- gas-phase reaction In(dmamp) → In + dmamp, dmamp: 1-dimethylamino-2-methyl-2-propoxo: PBE0-D3(BJ) interatomic distance from indium to the oxygen atom of the leaving ligand in the reactant 2.071 Å, interatomic distance from indium to the nitrogen atom of the leaving ligand in the reactant 2.600 Å, sum of Wiberg-Mayer bond orders to the leaving ligand 0.99, atoms-in-molecules (AIM) charge on the leaving ligand in the reactant -0.67 e, De to unrelaxed fragments 402 kJ mol⁻¹